Simulation summary

Q: What does HSE06 on r²SCAN geometries give for the 90° Shockley partial in SiC (F-43m) (Burgers vector 1/6⟨112⟩, line along ⟨110⟩, glide plane (111), core structure: glide set, with the single-period reconstruction, dipole array with cores 15 Å apart) (remark: not checked against measurements)?
A: The average line energy of the C- and Si-terminated dislocation cores, sum of core, elastic strain and fault terms is 1.397 eV/Å.